First-principles data

Compound  Symmetry  System  experimental value  Functional  Remark  Result
rhombohedral LaAlO3  R-3c  +1% biaxial strain in the (0001) plane  -  DFT (LDA)  -  direction-averaged hole mass m<sub>h</sub> (harmonic mean) 1.074 m_e; energy difference ΔE with respect to the unstrained lattice 2.713 meV per atom; average in-plane stress (tensile positive) 4.439 GPa
ScGe<sub>2</sub>SbTe<sub>5</sub>  P3m1  -  -  DFT (LDA)  -  direction-averaged hole mass m<sub>h</sub> (harmonic mean) 0.140 m_e
Ga<sub>8</sub>P<sub>5</sub>As<sub>3</sub>  Pm  -  -  DFT (LDA)  -  direction-averaged hole mass m<sub>h</sub> (harmonic mean) 0.141 m_e
Sb<sub>2</sub>WO<sub>6</sub>  Aea2  -1% biaxial strain in the (010) plane  -  DFT-PBEsol  doubtful  direction-averaged hole mass m<sub>h</sub> (harmonic mean) 1.777 m_e
CrTaO<sub>4</sub>  I4<sub>1</sub>md  +2.4% biaxial strain in the (110) plane  -  DFT-PBEsol  -  direction-averaged hole mass m<sub>h</sub> (harmonic mean) 1.907 m_e; largest on-site spin moment 2.770 μ_B; energy difference ΔE with respect to the unstrained lattice 10.72 meV per atom; average in-plane stress (tensile positive) 6.904 GPa
InGa<sub>2</sub>YN<sub>4</sub>  P-42m  -  -  DFT-PBEsol  -  direction-averaged hole mass m<sub>h</sub> (harmonic mean) 1.661 m_e; arithmetic mean of the Voigt and Reuss shear moduli 50.68 GPa; Hill Young's modulus E<sub>H</sub> 136.4 GPa; elastic constant C<sub>11</sub> 184.0 GPa; elastic constant C<sub>12</sub> 125.9 GPa
Si<sub>5</sub>GeN<sub>8</sub>  Pm  +4.5% biaxial strain in the (001) plane, other dimensions held  -  GFN1-xTB (tight binding)  -  direction-averaged hole mass m<sub>h</sub> (harmonic mean) 1.872 m_e; energy difference ΔE with respect to the unstrained lattice 56.83 meV per atom; average in-plane stress (tensile positive) 15.95 GPa
Be<sub>2</sub>GaN<sub>2</sub>Cl  P-6m2  -  -  DFT-PBEsol  doubtful  direction-averaged hole mass m<sub>h</sub> (harmonic mean) 0.751 m_e
GeSi<sub>5</sub>C<sub>6</sub>  P3m1  on the lattice of SnSi5C6  -  GFN1-xTB (tight binding)  -  direction-averaged hole mass m<sub>h</sub> (harmonic mean) 0.722 m_e
NaAgLu<sub>2</sub>O<sub>4</sub>  I-4m2  -  -  DFT-PBEsol  -  direction-averaged hole mass m<sub>h</sub> (harmonic mean) 1.380 m_e
BiSbTe<sub>3</sub>  -  free-standing 2D crystal  -  PBE+D3(BJ)  doubtful  direction-averaged hole mass m<sub>h</sub> (harmonic mean) 0.254 m_e
HgZn<sub>4</sub>S<sub>3</sub>Se<sub>2</sub>  Cm  +2% biaxial strain in the (0001) plane  -  DFT-PBEsol  doubtful: the gap is so narrow that the bands may be inverted  direction-averaged hole mass m<sub>h</sub> (harmonic mean) 0.180 m_e
Al<sub>6</sub>NP<sub>5</sub>  C222  -  -  mBJ  -  direction-averaged hole mass m<sub>h</sub> (harmonic mean) 0.784 m_e
ZrMoO<sub>5</sub>  Pm  -1% biaxial strain in the (010) plane  -  DFT-PBE  -  direction-averaged hole mass m<sub>h</sub> (harmonic mean) 1.974 m_e; energy difference ΔE with respect to the unstrained lattice 2.976 meV per atom; average in-plane stress (tensile positive) -3.155 GPa
PbBr<sub>2</sub>  -  free-standing 2D crystal  -  DFT (r2SCAN)  -  direction-averaged hole mass m<sub>h</sub> (harmonic mean) 2.202 m_e; average in-plane Young's modulus Y<sub>2D</sub> 15.52 N/m
GeSiN2O  P21  +2.25% biaxial strain in the (100) plane, other dimensions held  -  DFT-PBEsol  -  direction-averaged hole mass m<sub>h</sub> (harmonic mean) 4.410 m_e
HfSiO<sub>4</sub>  Cmmm  -  -  PW91  -  direction-averaged hole mass m<sub>h</sub> (harmonic mean) 1.741 m_e
CdZn<sub>2</sub>Te<sub>3</sub>  P3m1  -2% uniaxial strain along [1-100]  -  DFT-PBE  -  direction-averaged hole mass m<sub>h</sub> (harmonic mean) 0.180 m_e; energy difference ΔE with respect to the unstrained lattice 1.962 meV per atom; uniaxial normal stress (compression negative) -0.988 GPa
Ba<sub>2</sub>HfZrO<sub>6</sub>  P4/mmm  on the lattice of Pb2HfZrO6  -  LAK  doubtful  direction-averaged hole mass m<sub>h</sub> (harmonic mean) 1.257 m_e
In<sub>2</sub>Ga<sub>3</sub>AsN<sub>4</sub>  P1  +0.8% uniaxial strain along [001]  -  DFT-PBE  doubtful: the gap is so narrow that the bands may be inverted  direction-averaged hole mass m<sub>h</sub> (harmonic mean) 0.094 m_e
Ge<sub>2</sub>SnN<sub>4</sub>  P2<sub>1</sub>/m  -  -  DFT-PBE  doubtful  direction-averaged hole mass m<sub>h</sub> (harmonic mean) 5.965 m_e
beta-Sn<sub>3</sub>N<sub>4</sub>  -  -  -  DFT (LDA)  -  direction-averaged hole mass m<sub>h</sub> (harmonic mean) 3.504 m_e
CdHgZn2S4  P3m1  -  -  DFT (r2SCAN)  -  direction-averaged hole mass m<sub>h</sub> (harmonic mean) 0.531 m_e
B<sub>5</sub>NP<sub>4</sub>  Cm  -  -  DFT-PBEsol  -  direction-averaged hole mass m<sub>h</sub> (harmonic mean) 0.291 m_e
cubic SrTiO<sub>3</sub>  -  -  -  AM05  doubtful  direction-averaged hole mass m<sub>h</sub> (harmonic mean) 1.144 m_e
Zn<sub>4</sub>TeSe<sub>3</sub>  P-43m  -  -  r2SCAN+D3(BJ)  -  direction-averaged hole mass m<sub>h</sub> (harmonic mean) 0.263 m_e; arithmetic mean of the Voigt and Reuss shear moduli 29.47 GPa; Hill Young's modulus E<sub>H</sub> 76.58 GPa; elastic constant C<sub>11</sub> 88.03 GPa; elastic constant C<sub>12</sub> 51.34 GPa
15R-SiC  -  +2.4% biaxial strain in the (0001) plane  unstrained SiC (α, hexagonal, P63mc): hole mass = 1 m_e  DFT-PBE  -  direction-averaged hole mass m<sub>h</sub> (harmonic mean) 0.515 m_e
InGaO<sub>3</sub>  P6<sub>3</sub>/mmc  +0.8% biaxial strain in the (0001) plane  -  DFT-PBE  -  direction-averaged hole mass m<sub>h</sub> (harmonic mean) 1.592 m_e; energy difference ΔE with respect to the unstrained lattice 1.163 meV per atom; average in-plane stress (tensile positive) 2.126 GPa
cubic double perovskite Sr<sub>2</sub>NiWO<sub>6</sub>  -  -0.8% biaxial strain in the (111) plane  -  DFT-PBEsol  doubtful  direction-averaged hole mass m<sub>h</sub> (harmonic mean) 0.688 m_e
TaNb<sub>2</sub>BiO<sub>10</sub>  Amm2  -  -  optB88-vdW  doubtful  direction-averaged hole mass m<sub>h</sub> (harmonic mean) 6.293 m_e
Sc<sub>2</sub>InAl<sub>2</sub>N<sub>5</sub>  R-3m  -  -  DFT-PBEsol  -  direction-averaged hole mass m<sub>h</sub> (harmonic mean) 0.613 m_e; arithmetic mean of the Voigt and Reuss shear moduli 148.6 GPa; Hill Young's modulus E<sub>H</sub> 364.1 GPa; elastic constant C<sub>11</sub> 434.1 GPa; elastic constant C<sub>12</sub> 128.3 GPa
BaSrHf2O6  P4/mmm  -  -  DFT (r2SCAN)  doubtful  direction-averaged hole mass m<sub>h</sub> (harmonic mean) 1.304 m_e